Simulation summary

RPBE on r2SCAN geometries predicts that Ta-site Hf in amorphous Ru37Ta37N26 (avg. over sites) (remark: not checked against measurements; a learned potential made the glass; only 2 sites gave a value) has a substitution energy (against bulk Hf and bulk Ta) of -0.65 eV.

r²SCAN gives Ta-site P in amorphous TaB2 (avg. over sites) (remark: not checked against measurements; a learned potential made the glass) a substitution energy (against bulk P and bulk Ta) of 3.33 eV.